Computed values

1. scandium tellurate [P4_2/mnm]: DFT-r2SCAN net spin moment 0.0 μB per atom
2. diboron trioxide [C2/c]: r2SCAN+rVV10 net spin moment 0.0 μB per atom